Calculated properties

Task: estimate the r²SCAN ΔSCF on r²SCAN+rVV10 geometries result for a surface Al atom (bonded to 3 N; 2.0 Å below the adsorbate-free surface's top heavy atom) beside intact adsorbed MoO2Cl2 on AlN(0001), with three F for every four top Al atoms (coverage 1.00 per nm²) (remark: its lab check passed, but had no case like this; the slab has an unscreened polarization field; a bond of the surface opens).
Answer: final-state (screening) part of the Al 2p3/2 shift (relative to the substrate's own line) 0.18 eV